Calculated properties

lead-tin yellow type I (Pb<sub>2</sub>SnO<sub>4</sub>) [P4<sub>2</sub>/mbc] was studied in HSE06, where its calculated direct band gap equals 3.31 eV.
Bi<sub>3</sub>InO<sub>6</sub> [R-3] was studied in r2SCAN, where its shear modulus equals 32 GPa and its tensile modulus equals 84 GPa.